First-principles data

We ran r²SCAN on a tetragonal B1 Mo1 W1(112) slab (P4/mbm, No. 127) and found that its surface energy γ is 3.4 J m-2.
We ran r²SCAN on a hexagonal Ba4 Bi1 Fe5 O13(10-14) slab (P6_3mc, No. 186) (remark: may be polar) and found that its surface energy γ is 0.8 J m-2.
We ran r²SCAN on a rhombohedral Ba6 Hf1 Ni3 O18 Os1 Sc1(10-17) slab (R3m, No. 160) (remark: may be polar) and found that its surface energy γ is 1.2 J m-2.
When an orthorhombic As1 K1 O5 Tc1(100) slab (Pna2_1, No. 33) is calculated with r²SCAN, the surface energy γ is 0.7 J m-2.
When a tetragonal Ca1 Co4 N4(110) slab (I4/m, No. 87) is calculated with r²SCAN, the surface energy γ is 0.8 J m-2.
When the (3-1-21) surface of SrNi6PtAl6O18 (R-3) is calculated with r²SCAN, the surface energy γ is 1.4 J m-2.
We ran r²SCAN on a hexagonal Be3 Cs1 F9 Mg1(10-10) slab (P-6c2, No. 188) and found that its surface energy γ is 0.6 J m-2.
When a monoclinic La4 Li1 O10 Sc1 Ti1(001) slab (P2_1, No. 4) is calculated with r²SCAN, the surface energy γ is 0.9 J m-2.